* gaseous GeEt2Cl2, name: dichlorodiethylgermane: G0W0@ωB97X-D3(BJ)//ωB97X-D3(BJ) (remark: not checked against measurements) binding energy of occupied level 14 (counted from the highest, with levels of like energy grouped) 20.6 eV, binding energy of occupied level 15 (counted from the highest, with levels of like energy grouped) 21.1 eV, binding energy of occupied level 16 (counted from the highest, with levels of like energy grouped) 24.4 eV, binding energy of occupied level 17 (counted from the highest, with levels of like energy grouped) 24.4 eV, binding energy of occupied level 18 (counted from the highest, with levels of like energy grouped) 25.2 eV